Calculations on BSiAsN₄ in R3 with DFT-PBEsol yield a softest optical mode frequency at q = 0 (negative if unstable) of 98.44 cm-1.

Calculations on AlGaSe₅ in I4̄ (under 2 GPa) with DFT (r2SCAN) yield a softest optical mode frequency at q = 0 (negative if unstable) of 93.96 cm-1, an average ε∞ of 9.428, a mean long-wavelength refractive index of 3.071 and a ne − no of -0.705.

Calculations on KVCl₆ in R3̄ with BEEF-vdW yield a softest optical mode frequency at q = 0 (negative if unstable) of 33.20 cm-1.

With PET-OMAD-S (machine-learned potential), we obtain for scheelite-type zirconium germanate (+1.6% equibiaxial strain in (100)) a softest optical mode frequency at q = 0 (negative if unstable) of 155.8 cm-1.

Calculations on Ta₂Pd in P4/nmm with DFT-PBEsol yield a softest optical mode frequency at q = 0 (negative if unstable) of 82.33 cm-1.

Calculations on In6NP4As in P3m1 (at 0.5 GPa) with DFT-PBEsol yield a softest optical mode frequency at q = 0 (negative if unstable) of 30.21 cm-1.

With DFT-PBEsol, we obtain for AgTlTe in Pnma (+1.6% biaxial strain in the (001) plane) a softest optical mode frequency at q = 0 (negative if unstable) of 22.53 cm-1.

With rigid-ion Morse (force field), we obtain for spinel nickel germanate a softest optical mode frequency at q = 0 (negative if unstable) of 160.3 cm-1.

With DFT (r2SCAN), we obtain for ordered ZnS₀.₅Te₀.₅ in P3m1 (+2% uniaxial deformation along [112̄0]) a softest optical mode frequency at q = 0 (negative if unstable) of 36.60 cm-1.

With MACE-MPA-0 (machine-learned potential), we obtain for Cd₇S₅SeTe in R3m a softest optical mode frequency at q = 0 (negative if unstable) of 26.73 cm-1.

With DFT-PBEsol, we obtain for ordered In₀.₆Al₀.₄As₀.₈Sb₀.₂ in Imm2 a softest optical mode frequency at q = 0 (negative if unstable) of 38.88 cm-1.

Calculations on VNbWC₃ in I4mm with hybrid DFT (HSE06) yield a softest optical mode frequency at q = 0 (negative if unstable) of 137.0 cm-1.

With PET-MAD-S 1.6 (machine-learned potential), we obtain for cinnabar cadmium telluride (+2.4% equibiaxial strain in (101̄0)) a softest optical mode frequency at q = 0 (negative if unstable) of 30.04 cm-1.

With rVV10, we obtain for SnTe (tin monotelluride) in R3̄m (+0.75% equibiaxial strain in (0001)) a softest optical mode frequency at q = 0 (negative if unstable) of 43.97 cm-1.

With DFT (r2SCAN), we obtain for MgNa₂SiSe₄ in I4̄2m a softest optical mode frequency at q = 0 (negative if unstable) of 59.43 cm-1.

With DFT (r2SCAN), we obtain for ordered Sn₀.₅Ge₀.₂₅Si₀.₂₅ in C2 (-1.2% uniaxial deformation along [100]) a softest optical mode frequency at q = 0 (negative if unstable) of 58.52 cm-1.